KSiF5·H2O [Cm] / r2SCAN+rVV10 / net magnetic moment μ: 0.00 Bohr magnetons per atom
Nb2BrCl [P-6] / r2SCAN+rVV10 (remark: the magnetic order is undecided) / net magnetic moment μ: 0.00 Bohr magnetons per atom
NaSrCrH6 [F-43m] / r2SCAN / net magnetic moment μ: 0.00 Bohr magnetons per atom
Ca5Sb4 [Cmce] / r2SCAN+rVV10 / net magnetic moment μ: 0.00 Bohr magnetons per atom
Cs2SrScBr6 [P-6m2] / r2SCAN+rVV10 / net magnetic moment μ: 0.00 Bohr magnetons per atom
Ba2NiF6 [P-3m1] / PBE / net magnetic moment μ: 0.00 Bohr magnetons per atom
uranyl hydroxide [R-3m] / r2SCAN+rVV10 / net magnetic moment μ: 0.00 Bohr magnetons per atom
BaPtTeO6 [P312] / PBE / net magnetic moment μ: 0.00 Bohr magnetons per atom
monoclinic iron(III) niobate [P2/c] / PBE / net magnetic moment μ: 0.00 Bohr magnetons per atom
AgSnTe2 [I4_1/amd] / r2SCAN / net magnetic moment μ: 0.00 Bohr magnetons per atom
L11 NiCu / r2SCAN (remark: the magnetic order is undecided) / net magnetic moment μ: 0.00 Bohr magnetons per atom
NaAlC [P6_3/mmc] / r2SCAN / net magnetic moment μ: 0.00 Bohr magnetons per atom